crystal & system & method & remark & result \\
\hline
freestanding (011)-oriented Hf₀.₅Zr₀.₅O₂ thin film 12 cation layers thick, cut from the ferroelectric orthorhombic Pca2_1 phase & polar axis c, Hf and Zr in alternate planes, 1×2 cell, with 1 × (O²⁻ added on the positive face and O²⁻ taken off on the negative face) per 75 Å² cell & LDA on r2SCAN+rVV10 geometries & not checked against measurements; the bare film is only metastable & energy change from the bare film (per pair of charges put on the faces, negative if favorable) -3.495 eV \\
a free-standing (001) film of 6 cation layers cut from antipolar orthorhombic (Pbca) ZrO2 & indexed on a 10.1 × 5.3 × 5.1 Å cell, with 2 × (O replaced by NH) on each face per 53 Å² cell & r2SCAN on r2SCAN+rVV10 geometries & not checked against measurements; the bare film is only metastable & energy change from the bare film (per O replaced by NH, taking up NH3 and giving off H2O, negative if favorable) 1.157 eV \\
freestanding (101)-oriented HfO₂ thin film 8 cation layers thick, cut from the ferroelectric orthorhombic Pca2_1 phase & polar axis c, with 3 × (O added as a peroxide) on each face per 36 Å² cell & r2SCAN+rVV10 & not checked against measurements; includes the effect of the field from its faces' net charge; the bare film is only metastable & energy change from the bare film (per O added as a peroxide, taking up O2, negative if favorable) 0.184 eV \\